Computed values

La2Se3 (lanthanum selenide) [No. 11], neutral Se-site vacancy (VSe) (4-fold site), 30-site supercell, μ_Se at the Se-rich limit by LDA (remark: doubtful: it includes the strain energy of another functional's geometry) => defect formation energy 2.82 eV
Ir-In-Al compound Ir5InAl4 [No. 123], Cd atom occupying an In lattice site (CdIn), 1/4 substitution by r2SCAN+SOC (remark: doubtful: it includes the strain energy of another functional's geometry) => energy of substitution 0.19 eV